According to LDA, Ti2Ta (space group I4/mmm) has a formation energy of 0.09 eV per atom. At the HSE06 level, K3As4OBr2Cl4F7 (space group P1, no. 1) shows a calculated least direct gap of 4.65 eV, a calculated band gap with spin-orbit coupling of 4.58 eV, a density of 2.65 g/cm³ and an energy above competing phases of 20 meV/atom. According to r2SCAN, ordered FeGa0.25Al0.75 (space group Pmmm, no. 47) has a bulk modulus of 141 GPa. At the r2SCANh level, LuCu3O3 (space group Im-3, no. 204) shows a calculated band gap of 1.95 eV.